Calculated properties

Crystal  Symmetry  Functional  Remark  Result  experimental value
tetragonal Co2B (101) on a tetragonal Fe2B (101) substrate  -  r²SCAN+rVV10  -  work of separation 6.19 J m⁻²; minimum interfacial distance 2.08 Å; ΔΦ (film relative to the substrate) 0.240 eV  -
CdS (000-1) covered by TaSi2  -  r²SCAN with HSE06 band edges  this method failed a lab check: a barrier's change between two contacts on one III–V crystal; this method failed a lab check: a barrier's change between two nitrides or other such compounds on Si or Ge  electron barrier height 0.195 eV; hole barrier height 1.97 eV  -
tetragonal HgCdTe2 (100) [zincblende (110)] grown on rhombohedral Al2O3 (01-12)  -  r²SCAN+rVV10 with HSE06 band edges  -  valence band step from the substrate to the film 3.18 eV; conduction band step from the substrate to the film -4.58 eV  -
cubic KH (110) on an orthorhombic YScO3 (001) substrate  -  r²SCAN+rVV10  -  work of separation 1.06 J m⁻²; minimum interfacial distance 2.25 Å; interface dipole barrier -1.90 eV  -
hexagonal Hf (0001) on a tetragonal BAsO4 (100) substrate  -  r²SCAN+rVV10  -  minimum interfacial distance 2.01 Å; interface dipole barrier -1.58 eV  -
cubic CaTe (100) on a tetragonal PbTiO3 (100) substrate  -  r²SCAN+rVV10  -  work of separation 0.641 J m⁻²; minimum interfacial distance 2.40 Å; interface dipole barrier 0.677 eV  -
AlGaSb2 (110) covered by Dy  -  r2SCAN meta-GGA  -  interface energy per unit area -2.06 J m⁻²  -
tetragonal WSi2 (001)/tetragonal WO3 (001) contact  -  r²SCAN+rVV10 with HSE06 band edges  this method failed a lab check: a barrier's change between two metals on one substrate  electron barrier height -0.591 eV; hole barrier height 2.26 eV  -
A15 V3Si  Pm-3n, No. 223  r2SCAN meta-GGA  -  crystal density 5.87 g/cm³; decomposition energy (negative if stable) -38 meV atom⁻¹; E_coh per atom 5.18 eV per atom; Fermi-level density of states 1.21 per eV per atom  density = 5.76 g/cm³ (A15, calculated from X-ray cell)
tetragonal CaWO4 (001) on an orthorhombic BaCO3 (101) substrate  -  r²SCAN+rVV10  -  work of separation 0.762 J m⁻²; minimum interfacial distance 2.39 Å; interface dipole barrier 1.93 eV  -
bilayer VOF3  -  r²SCAN+rVV10  this method failed a lab check: normal stiffness  interfacial normal stiffness 57.2 GPa/nm  -
GaAsP (43.75% P)/GaAs heterostructure (substrate: GaAs(001))  -  HSE06 + spin-orbit coupling  -  conduction band step from the first layer to the second layer -0.246 eV; valence band step from the second layer to the first layer -0.122 eV; theoretical energy gap of the first layer 1.67 eV; theoretical energy gap of the second layer 1.30 eV  -